Calculated properties

r2SCAN+rVV10 run on beta1-PdZn(211) surface finished: surface energy = 1.90 J/m²
DFT (r2SCAN) run on Mn5Ni8Sn3 (space group R-3m) finished: shear modulus = 40 GPa, Young's modulus = 109 GPa